Calculated properties

Compound, Space group, Case, Theory, Remark, Result, expt.
(10-10)-oriented GaN surface, -, 5.6 Å thin film, DFT (LDA), doubtful: it includes the strain energy of another functional's geometry, surface energy σ 1.7 J/m², -
(001)-oriented BaSn surface, "Cmcm, #63", 9.5 Å thin film, MACE-MPA-0 (machine-learned potential), -, surface energy σ 0.5 J/m², -
(001)-oriented AgCuSn surface, "I4/mmm, #139", 6.3 Å thin film, PET-OMat-S (machine-learned potential), -, surface energy σ 0.4 J/m², -
ScAlN2, "Pmn21, #31", -, MACE-MPA-0+D3(BJ) (machine-learned potential), -, ΔE_f -1.6 eV per atom, -
Ca3H2I4, "I4/mmm, #139", -, DFT-r2SCAN, -, cell parameter a 9.051 angstrom; cell parameter along the c axis 8.596 angstrom; crystallographic density D_x 2.971 g/cc; average nearest-neighbor distance 2.650 angstrom; minimum atomic pair distance r_min 2.149 angstrom, -
zinc-blende GaAs, F-43m, "(110) surface, 10.0 Å film", MACE-MPA-0+D3(BJ) (machine-learned potential), -, surface energy σ 0.8 J/m², "surface energy = 0.86 J/m² (zinc-blende, (110) face)"
Ta3CN2, "Cm, #8", "bismuth substituting for tantalum (Bi_Ta) (6-fold site), 1/18 substitution", DFT-PBE, -, mean density of states in a window of roughly ±0.4 eV centred on E_F 0.271 states/eV per atom, -
CoCu, -, "film, in (11-20) orientation,, thickness ≈ 7 Å, Ni substituted for the outermost Co", DFT-PBE, -, total magnetic moment per atom 0.6 μB per atom, -
(100)-oriented tetragonal Pt2Si surface, -, 4.0 Å thin film, DFT-PBE, -, average nearest-neighbor distance 2.432 angstrom; film thickness t from the outermost nuclear positions 1.985 angstrom; minimum atomic pair distance r_min 2.432 angstrom, -
(110)-oriented LiCrRu2 surface, "Fm-3m, #225", 4.1 Å thin film, DFT (LDA), doubtful: it includes the strain energy of another functional's geometry, surface energy σ 2.3 J/m², -
cubic Laves phase SrIr2, -, "neutral nitrogen interstitial (N_i), in the strontium-rich limit, using a cell of 24 atoms", DFT-PBEsol, -, defect formation enthalpy ΔH_f 0.1 eV, -
ZrN, P63/mmc, -, DFT-PBE, -, ΔE_f -1.7 eV per atom, "ZrN (B1, Fm-3m): formation enthalpy = -365.5 kJ/mol"
TiRuIr2O8, "Pmmm, #47", "neutral ruthenium on the iridium site (Ru_Ir) (site 1 of 2), pure-element reservoirs, 24-atom supercell", PET-OMat-S (machine-learned potential), -, defect formation enthalpy ΔH_f -0.8 eV, -
(11-20)-oriented KScSTe surface, "R3m, #160", 6.1 Å thin film, DFT-PBEsol, -, calculated bandgap energy 1.1 eV, -
(010)-oriented CoNiRu surface, "Imm2, #44", 3.5 Å thin film, DFT-PBEsol, -, average nearest-neighbor distance 2.380 angstrom; film thickness t from the outermost nuclear positions 1.802 angstrom; minimum atomic pair distance r_min 2.377 angstrom, -
Nb8CN5, C222, -, DFT (LDA), -, ΔE_f -1.3 eV per atom, -